[r2SCAN meta-GGA] manganese impurity at the CSL Σ9 (114)[1-10] symmetric tilt boundary in fcc rhodium, one solute atom per 1.23 nm² (remark: only its sign was checked against measurements; the host has moments that may be an artifact; the fracture surfaces are metastable): Δ(2γ_int) per solute atom in the Rice-Wang model, solute at its most stable site on either fracture surface (negative = embrittling) = -0.12 eV, work of separation with solute minus that without, per area (solute at the most stable site of either fracture surface) = -0.02 J m⁻²
[RPBE] substitutional Co on the Al sublattice at the Σ5 (310)/[001] STGB in θ-CuAl2, one solute atom per 0.91 nm² (remark: not checked against measurements; a lower, rearranged form isn't counted): change in ideal work of separation per segregant atom, Rice-Wang thermodynamic model, segregant remaining at its as-fractured site (negative if embrittling) = 0.61 eV
[RPBE] Ru at the Σ13 symmetric tilt grain boundary of fcc Cu with boundary plane (431) and tilt axis [-111], one solute atom per 0.98 nm² (remark: only its sign in r2SCAN was checked against measurements): change in ideal work of separation per segregant atom, Rice-Wang thermodynamic model, segregant remaining at its as-fractured site (negative if embrittling) = 0.47 eV
[r2SCAN meta-GGA] Ti at the Mo(110)/β-Si3N4(0001) coincidence interface, one solute atom per 1.05 nm², matched at 15:2 surface cells, rotated by 19.5°, Si3N4 strained by 3.6% and 1.5% (remark: this method missed its lab check; an idealized interface, with no sites tried inside the Si3N4): effect of solute on work of separation, per solute atom, Rice-Wang (positive = cohesion-enhancing, negative = embrittling), Mo-side fracture surface carrying the solute = 0.58 eV, change in work of separation per unit area (solute on the Mo fracture surface) = 0.09 J m⁻²
[DFT (PBEsol)] Ni segregated at the Σ5 (210)[001] symmetric tilt grain boundary in fcc Ag, one solute atom per 0.75 nm² (remark: only its sign in r2SCAN was checked against measurements): Δ(2γ_int) per solute atom in the Rice-Wang model, solute at its most stable site on either fracture surface (negative = embrittling) = 0.22 eV
[RPBE] interstitial C at the metastable form of the coincidence interface of Si-terminated NiSi2(111) with N-terminated TiN(111), one solute atom per 0.88 nm², matched at 7:12 surface cells, rotated by 10.9°, TiN strained by -2.8% and -2.8% (remark: the same calculation in r2SCAN missed its lab check; an idealized interface, with no sites tried inside the TiN; the clean interface may be only metastable; the conductor would break within itself first; the fracture surfaces are metastable): change in Griffith work of interfacial separation per solute atom (Rice-Wang, negative if embrittling), solute on the TiN fracture surface = -0.87 eV
[DFT (PBEsol)] interstitial B segregated to the NiAl(110)/α-quartz SiO2(0001) interface with O termination of the SiO2, one solute atom per 1.74 nm², matched at 15:8 surface cells, rotated by 30°, SiO2 strained by 2.9% and 0.8% (remark: the same calculation in r2SCAN missed its lab check; an idealized interface, with no sites tried inside the SiO2; the partner has distorted; the fracture surfaces are metastable; the conductor would break within itself first; the bare oxygen-rich face may have a lower form): change in Griffith work of interfacial separation per solute atom (Rice-Wang, negative if embrittling), solute on the NiAl fracture surface = 0.04 eV
[DFT (PBEsol)] O at the coincidence interface of Ru(0001) with Si-terminated 3C-SiC(111), one solute atom per 0.76 nm², matched at 4:3 surface cells, rotated by 30°, SiC strained by 1.4% and 1.4% (remark: the same calculation in r2SCAN missed its lab check; an idealized interface, with no sites tried inside the SiC; includes a transfer of charge that parted faces wouldn't have): change in Griffith work of interfacial separation per solute atom (Rice-Wang, negative if embrittling), solute on the SiC fracture surface = -2.68 eV